Simulation summary

| Compound | Symmetry | System | Functional | Remark | Result |
|---|---|---|---|---|---|
| La2ZrO5 | Pnma | - | r²SCAN | - | D_calc 5.65 g/cm³; decomposition energy (negative if stable) 23 meV per atom; energy of cohesion 7.21 eV per atom |
| Al4SbP3 | Amm2 | (010) surface | r2SCAN+rVV10 | - | surface energy σ 1.09 J/m^2 |
| V3Ni4As4 | Pm | - | r²SCAN | - | D_calc 7.42 g/cm³; decomposition energy (negative if stable) -5 meV per atom; energy of cohesion 4.49 eV per atom; electronic DOS g(EF) 0.45 per eV per atom |
| MgBeSe2 | I-42d | - | DD-RSH-CAM with spin-orbit coupling | - | calculated Eg 4.15 eV |
| SrGaAlTe4 | P4/nbm | - | r2SCAN+rVV10 | - | ΔEf -0.94 eV per atom |
| TmAgTe2 | P-3m1 | - | HSE06 | 4f levels left out | calculated Eg 1.21 eV |
| Ba19In9N9 | C2/m | neutral N vacancy | r²SCAN | - | change in net spin moment caused by a single vacancy 0.00 μ_B |
| Sr3Sn2Se7 | P21/c | - | HSE06 | - | calculated minimum direct band gap 2.39 eV; calculated band-gap energy (incl. SOC) 2.25 eV |
| Pd4Au | I4/m | - | r²SCAN | - | volume 15.4 Å3/atom |
| Sr2SeBr2 | P-3m1 | start: r²SCAN | GW (G0W0@r2SCAN) | - | calculated Eg 5.40 eV |
| LiGe3AsTe5 | Cm | - | the study of doping limits (r2SCAN+rVV10, against HSE06's band edges) | - | p-type doping limit relative to the valence band maximum -0.06 eV; n-type dopability limit below the conduction-band minimum (CBM) 0.819 eV |
| SrCuTe2 | P21/c | - | r²SCAN | - | net magnetization 0.00 μB/atom |
| Sc5GeTe4 | I4/m | (001) surface plane | PBEsol | - | surface energy σ 0.47 J/m^2 |
| Fe5SiB2 | I4/mcm | - | r²SCAN | - | D_calc 6.94 g/cm³; decomposition energy (negative if stable) -3 meV per atom; energy of cohesion 5.31 eV per atom; electronic DOS g(EF) 0.52 per eV per atom |
| NaSbSe2 | R-3m | - | an optimally tuned hybrid (PBE-based) | - | optimally tuned short-range exact-exchange fraction 22.9 %; spread of the WF selected for tuning 3.76 Å² |
| Ag7Zn16AuB8O32 | I-42m | no spin | r2SCANh | - | D_calc 6.52 g/cm³ |